Simulation summary

ω-WB2, -1.6% (10-10) biaxial strain
functional: PET-OMat-S (machine-learned potential)
total energy per atom referenced to zero strain: 11.34 meV atom⁻¹
average of the two in-plane principal stresses (tension taken as positive): -12.49 GPa

CdAs (Pbca), +0.8% biaxial strain in the (001) plane
functional: PBEsol
volume: 23.6 A^3/atom

ordered Ba0.5Sr0.5ZrO3 (Amm2, orthorhombic), uniaxially strained by -2.4% along [001]
functional: HSE06
theoretical VBM–CBM gap: 4.68 eV

C54 TiSi2 (Fddd, orthorhombic), (010) biaxial strain, ε_∥ = +3%, ε_⊥ = 0
functional: PBE
average nearest-neighbour interatomic distance: 2.612 Å
min. Ti–1NN distance: 2.629 Å
d_max from Ti to its first coordination shell: 2.818 Å

AgNO2 (Imm2, orthorhombic), uniaxially strained by -1.2% along [100]
functional: HSE06@PBE
theoretical VBM–CBM gap: 2.72 eV

SnPbBa2O6 (Fm-3m, cubic), under 6 GPa pressure
functional: HSE06
theoretical E_g^dir: 1.270 eV

MnCoSn2O6 (R3), +3% biaxial strain in the (0001) plane
functional: PBE
remark: not the ground state
volume: 12.3 A^3/atom

Zr5HfN6 (C2/m, monoclinic), -0.75% (010) biaxial strain
functional: PBEsol
electronic density of states near the Fermi level (within about 0.4 eV): 0.307 states/eV per atom
total energy per atom referenced to zero strain: 2.279 meV atom⁻¹
average of the two in-plane principal stresses (tension taken as positive): -3.972 GPa